Calculated properties

When ScIn2S4 (Imma) is calculated with r2SCAN, the lattice constant a is 7.645 Å, the lattice constant b is 7.735 Å and the lattice constant c is 11.04 Å.